Calculated properties

With r²SCAN+rVV10, we obtain for the reaction S-S + HF → S-F + H-S of one molecule with one S-S bond in amorphous GeS2 (at one 2.05 Å bond picked for a low transition state and as typical, with the attacked S bonded to 1 S and 1 Ge, and the leaving S to 1 S and 1 Ge at an angle of 100° to the bond, at the transition state) (remark: a learned potential made the glass; other bonds change too; the highest of 2 saddles; a higher saddle may lie on the way) a Bader charge of the attacked S of -0.04 e, a Bader charge of the leaving S of -0.28 e, a Bader charge of the molecule's F of -0.64 e and a Bader charge of the transferred H of 0.00 e.

With r²SCAN+rVV10, we obtain for polar orthorhombic HfO2 (space group Pca2_1) with 6.25% of the cations replaced by Al and 6.25% by V (σ = 0, single SQS configuration, Hf28Al2V2O64) a mean Bader charge of Al of 2.60 e, a mean Bader charge of Hf of 2.73 e, a mean Bader charge of V of 2.37 e and a mean Bader charge of O of -1.35 e.

With PBEsol, we obtain for Al randomly substituted for Ru in AlRu (space group #221) (defect-to-lattice-site ratio 6.1:100, corresponding to 12% of the ruthenium positions) a root-mean-square displacement of the atoms from their lattice sites of 0.13 Å and a largest principal strain against the perfect crystal at equal volume (in any cell, uncertain by up to 2 points) of 0.7 %.

With r²SCAN ΔSCF on r²SCAN+rVV10 geometries, we obtain for a C atom (in C8H10O2Ru; bonded to O and Ru, and to 3 Mo of the surface; one of 2 alike) of reacted tricarbonyl(2,3-dimethylbutadiene)ruthenium (split into C8H10O2Ru (on Mo) and CO (on Mo)) on bare (110)-oriented molybdenum surface (θ = 0.89 nm⁻²) (remark: its lab check passed, but had no case like this; other products may be lower) a core-level C 1s binding energy (from the Fermi level, calibrated to one measured line) of 284.49 eV.